Calculations on an Ir atom dissolved interstitially in amorphous Hf2Si2O5N2 (charge +1, mean over cells) with r2SCAN meta-GGA (remark: not checked against measurements; a learned potential made the glass; a lower path may be missing) yield a barrier for 10 Å migration out of its deepest site of 3.19 eV.

Calculations on ZB GaN containing 12.5% strontium and 12.5% tin (cation basis) (stress-free, one quasi-random Ga36Sr6Sn6N48 cell) with r2SCAN+rVV10 yield an average QTAIM atomic charge of Ga of 1.62 e, an average QTAIM atomic charge of Sn of 1.97 e, an average QTAIM atomic charge of Sr of 1.44 e and an average QTAIM atomic charge of N of -1.64 e.

With PBEsol on HSE06 geometries, we obtain for F on O's site next to F on O's site in HfSiO4 (I41/amd) (charge +1, spin 1/2, about C2 symmetry, nucleus: F with 1 Si at 1.79 Å and 2 Hf at 2.22 to 2.35 Å, part of the defect, 1.79 Å from the atom with the most spin, mean of 2 alike) (remark: this charge is never the stable one; in a test radical the isotropic part was over 25% off the all-electron value) a ¹⁹F isotropic hyperfine interaction A_iso of 911 MHz and an axial component b of the fluorine-19 hyperfine interaction (A∥ = a_iso + 2b) of 144 MHz.

Calculations on an O atom (in C4H10AlO4; bonded to O and Al) of the adsorbed product of the step O-AlMe(OiPr)* + O3 → O-Al(OiPr)(OOOMe)* (earlier: AlMe2(OiPr) monomer binds at O-H and loses Me as CH4) on surface-hydroxylated (0001) α-Al2O3 (areal density of bridging OH = 15.3 nm⁻²) (coverage 0.73 per nm²) with r2SCAN+rVV10 (remark: the product may have lower forms) yield an interatomic distance between bonded O atoms of 1.41 Å, an interatomic distance between bonded O and Al atoms of 1.81 Å and a vertical distance above the highest heavy atom of the adsorbate-free surface of 2.6 Å.